First-principles data

Calculations on Pb2ZrGeN4 [No. 8] (at p = 10 GPa) with DFT (PBEsol) yield a harmonic average of the effective mass of holes over crystal directions of 0.653 m_0. With mBJ, we obtain for t-zirconium dioxide (biaxially strained by -3.6% in the (110) plane, cell otherwise fixed) (remark: doubtful) a harmonic average of the effective mass of holes over crystal directions of 1.259 m_0. With DFT-LDA, we obtain for Sc2GaN3 [No. 164] a harmonic average of the effective mass of holes over crystal directions of 0.657 m_0. Calculations on a 2D slab of antimony sulfide (+0.8% in-plane biaxial strain) with revPBE+D3(BJ) (remark: doubtful) yield a harmonic average of the effective mass of holes over crystal directions of 0.450 m_0. With DFT (PBEsol), we obtain for SnSiO4 [C2221] (remark: doubtful) a harmonic average of the effective mass of holes over crystal directions of 3.836 m_0. With DFT (PBE), we obtain for ZnCd2WN4 [No. 7] (biaxially strained by +1.5% in the (001) plane, cell otherwise fixed) a harmonic average of the effective mass of holes over crystal directions of 1.314 m_0. With PBE+D4, we obtain for cadmium sulphide [No. 186] (in the CdSe lattice) a harmonic average of the effective mass of holes over crystal directions of 0.314 m_0. Experiment gives unstrained CdS (P63mc) a hole mass of 0.8 m_e (density-of-states). Calculations on InGa2AlSb4 [No. 25] (biaxially strained by -2.4% in the (001) plane, cell otherwise fixed) with DFT (PBEsol) yield a harmonic average of the effective mass of holes over crystal directions of 0.072 m_0, a strain energy of 13.29 meV per atom and an average in-plane normal stress (+ tensile, − compressive) of -3.037 GPa.